DFT results

NiAl (Pm-3m), free-standing 1.21 nm thick (110) film, 6 atomic layers
functional: DFT (r2SCAN)
optimized spacing between layers 1 and 2, counted from the top surface: 2.014 Å
optimized spacing between layers 2 and 3, counted from the top surface: 2.016 Å
optimized spacing between layers 3 and 4, counted from the top surface: 2.032 Å

Pt (Fm-3m), unsupported 1.13-nm-thick nanosheet with (111) faces, made, 5 ML thick
functional: DFT (PBEsol)
optimized spacing between layers 1 and 2, counted from the top surface: 2.274 Å
optimized spacing between layers 2 and 3, counted from the top surface: 2.237 Å
optimized spacing between layers 3 and 4, counted from the top surface: 2.237 Å